Simulation summary

Q: What does r²SCAN+rVV10 give for glassy (Nb₂O₅)₀.₄₃₅(La₂O₃)₀.₃₀₄(HfO₂)₀.₂₆₁ (remark: a learned potential made the glass; this method failed its lab check; its conductivities tend to be low)?
A: The AF thermal conductivity at 100 K is 0.382 W m⁻¹ K⁻¹, the AF thermal conductivity at 150 K is 0.515 W m⁻¹ K⁻¹, the AF thermal conductivity at 200 K is 0.611 W m⁻¹ K⁻¹, the AF thermal conductivity at 250 K is 0.681 W m⁻¹ K⁻¹, the AF thermal conductivity at 400 K is 0.794 W m⁻¹ K⁻¹ and the AF thermal conductivity at 500 K is 0.830 W m⁻¹ K⁻¹.

Q: What does r²SCAN+rVV10 give for amorphous Zr42Hf32Si26 oxide (remark: a learned potential made the glass; this method failed its lab check; its conductivities tend to be low)?
A: The AF thermal conductivity at 600 K is 0.926 W m⁻¹ K⁻¹.

Task: estimate the r²SCAN+rVV10 result for glassy Ge₇Te₃₈S₅₅ (at.%) (remark: a learned potential made the glass; this method failed its lab check; its conductivities tend to be low).
Answer: AF thermal conductivity at 100 K 0.131 W m⁻¹ K⁻¹, AF thermal conductivity at 150 K 0.138 W m⁻¹ K⁻¹, AF thermal conductivity at 200 K 0.141 W m⁻¹ K⁻¹, AF thermal conductivity at 250 K 0.143 W m⁻¹ K⁻¹, AF thermal conductivity at 400 K 0.145 W m⁻¹ K⁻¹ and AF thermal conductivity at 500 K 0.145 W m⁻¹ K⁻¹

Task: estimate the r²SCAN+rVV10 result for glassy La₀.₈Mg₀.₁₂Sr₀.₀₈O₁.₂₈N₀.₀₈ (remark: a learned potential made the glass; this method failed its lab check; its conductivities tend to be low).
Answer: AF thermal conductivity at 100 K 0.427 W m⁻¹ K⁻¹, AF thermal conductivity at 150 K 0.552 W m⁻¹ K⁻¹, AF thermal conductivity at 200 K 0.630 W m⁻¹ K⁻¹, AF thermal conductivity at 250 K 0.679 W m⁻¹ K⁻¹, AF thermal conductivity at 400 K 0.748 W m⁻¹ K⁻¹ and AF thermal conductivity at 500 K 0.767 W m⁻¹ K⁻¹

Task: estimate the r²SCAN+rVV10 result for glassy As₁₈Se₄₃S₃₉ (at.%) (remark: a learned potential made the glass; this method failed its lab check; its conductivities tend to be low).
Answer: AF thermal conductivity at 600 K 0.138 W m⁻¹ K⁻¹

Task: estimate the r²SCAN+rVV10 result for glassy As₇Sb₇Te₈₆ (at.%) (remark: a learned potential made the glass; this method failed its lab check; its conductivities tend to be low).
Answer: AF thermal conductivity at 600 K 0.147 W m⁻¹ K⁻¹

Task: estimate the r²SCAN+rVV10 result for amorphous Si49C40H11 at 2.428 g/cm³ (remark: a learned potential made the glass; this method failed its lab check; its conductivities tend to be low).
Answer: AF thermal conductivity at 100 K 0.429 W m⁻¹ K⁻¹, AF thermal conductivity at 150 K 0.662 W m⁻¹ K⁻¹, AF thermal conductivity at 200 K 0.825 W m⁻¹ K⁻¹, AF thermal conductivity at 250 K 0.938 W m⁻¹ K⁻¹, AF thermal conductivity at 400 K 1.12 W m⁻¹ K⁻¹ and AF thermal conductivity at 500 K 1.17 W m⁻¹ K⁻¹

Task: estimate the r²SCAN+rVV10 result for glassy 80TeO₂·15Li₂O·5TiO₂ (remark: a learned potential made the glass; this method failed its lab check; its conductivities tend to be low).
Answer: AF thermal conductivity at 100 K 0.297 W m⁻¹ K⁻¹, AF thermal conductivity at 150 K 0.387 W m⁻¹ K⁻¹, AF thermal conductivity at 200 K 0.450 W m⁻¹ K⁻¹, AF thermal conductivity at 250 K 0.495 W m⁻¹ K⁻¹, AF thermal conductivity at 400 K 0.569 W m⁻¹ K⁻¹ and AF thermal conductivity at 500 K 0.593 W m⁻¹ K⁻¹